We ran PBE on Zr2NiPtGe2 in P-4m2, tetragonal (1 + 1 superlattice) and found that its m_h* (harmonic average over directions) is 0.495 m₀.

When lanthanum yttrium oxide in P3m1, trigonal (1 + 1 superlattice) is calculated with r²SCAN (remark: doubtful), the m_h* (harmonic average over directions) is 1.169 m₀.

We ran PBE+D3(BJ) on RbLiSe2 in P63/mmc and found that its m_h* (harmonic average over directions) is 0.901 m₀.

We ran PBE on ZrNiGe half-Heusler and found that its m_h* (harmonic average over directions) is 0.613 m₀.

When InGaSeS in Pm, monoclinic (1 + 1 superlattice) is calculated with PBE, the m_h* (harmonic average over directions) is 0.446 m₀.

When CsRbSe in P4/mmm (2 + 2 superlattice) is calculated with PBEsol (remark: doubtful), the m_h* (harmonic average over directions) is 2.044 m₀.

We ran vdW-DF-cx on HfZrSn2S6Se2 in P3m1, trigonal (1 + 1 superlattice) and found that its m_h* (harmonic average over directions) is 0.302 m₀.

We ran WC on ordered Cd0.25Mg0.75S in Cm, monoclinic and found that its m_h* (harmonic average over directions) is 0.600 m₀.

When Cs2AgAuO2 in Amm2, orthorhombic (2 + 2 superlattice) is calculated with PBE (remark: doubtful), the m_h* (harmonic average over directions) is 2.526 m₀.

When In2GaP2As in Imm2, orthorhombic is calculated with PBE, the m_h* (harmonic average over directions) is 0.077 m₀.

When Ba2TiSnO6 in P4/mmm, tetragonal is calculated with LDA (remark: doubtful), the m_h* (harmonic average over directions) is 1.068 m₀.

We ran LDA on thorium nitride bromide in P4/nmm, tetragonal (remark: doubtful) and found that its m_h* (harmonic average over directions) is 1.015 m₀.

When BaPbHfSnO6 in P4mm, tetragonal (1 + 1 superlattice) is calculated with r²SCAN (remark: doubtful), the m_h* (harmonic average over directions) is 1.707 m₀.

We ran PBEsol on 4H-zinc selenide in P63mc, hexagonal and found that its m_h* (harmonic average over directions) is 0.249 m₀. As measured, ZnSe (zincblende, F-43m) has a hole mass of 0.6 m_e.

When InAlGaN3 in Pmm2 (1 + 1 superlattice) is calculated with PBEsol, the m_h* (harmonic average over directions) is 0.459 m₀.

We ran PBEsol on Na2TaNbO6 in R3, rhombohedral (remark: doubtful) and found that its m_h* (harmonic average over directions) is 4.599 m₀.

When CdMg3Se2S2 in Cm, monoclinic (1 + 1 superlattice) is calculated with r²SCAN, the m_h* (harmonic average over directions) is 0.630 m₀.

When SbAsS2I2 in Pmc21 (2 + 2 superlattice) is calculated with r²SCAN+D3(BJ) (remark: doubtful), the m_h* (harmonic average over directions) is 0.613 m₀.

When MgGeAsP in P-4 (2 + 2 superlattice) is calculated with r²SCAN, the m_h* (harmonic average over directions) is 0.249 m₀.

We ran PBEsol on HfGeO4 in Cmmm and found that its m_h* (harmonic average over directions) is 1.652 m₀.

We ran PW91 on anti-Ruddlesden–Popper Ca4As2O in I4/mmm and found that its m_h* (harmonic average over directions) is 0.336 m₀.

We ran r²SCAN on NaLiTeSe in P3m1 (2 + 2 superlattice) and found that its m_h* (harmonic average over directions) is 0.549 m₀.

When HgPbMg2Se4 in P3m1 (1 + 1 superlattice) is calculated with PBEsol (remark: doubtful), the m_h* (harmonic average over directions) is 0.269 m₀.

We ran LDA on wurtzite magnesium selenide and found that its m_h* (harmonic average over directions) is 0.471 m₀.

When Cd2Hg2Zn2Se3S3 in Pc, monoclinic (2 + 2 superlattice) is calculated with PBEsol (remark: doubtful: the gap is so narrow that the bands may be inverted), the m_h* (harmonic average over directions) is 0.087 m₀.

When CsLuScCAs in P4mm, tetragonal (1 + 1 superlattice) is calculated with PBEsol, the m_h* (harmonic average over directions) is 0.732 m₀.

We ran rev-vdW-DF2 on B1 lead sulfide and found that its m_h* (harmonic average over directions) is 0.132 m₀. Measurements on it find a hole mass of 0.1 m_e (approximate).

When A-type yttrium oxide in P-3m1, trigonal is calculated with PBE, the m_h* (harmonic average over directions) is 0.904 m₀.

When Cd2ZnHgSe2Te2 in Pc, monoclinic (2 + 2 superlattice) is calculated with RPBE+D3 (remark: doubtful: the gap is so narrow that the bands may be inverted), the m_h* (harmonic average over directions) is 0.085 m₀.

We ran LDA on CdMgZn2Se2S2 in P3m1, trigonal (2 + 2 superlattice) and found that its m_h* (harmonic average over directions) is 0.327 m₀.

We ran LDA on WSeS in P-3m1 (2 + 2 superlattice) and found that its m_h* (harmonic average over directions) is 0.772 m₀.

We ran LDA on ordered Zr0.5Ti0.5Cl4 in P2, monoclinic (1 + 1 superlattice) (remark: doubtful) and found that its m_h* (harmonic average over directions) is 1.430 m₀.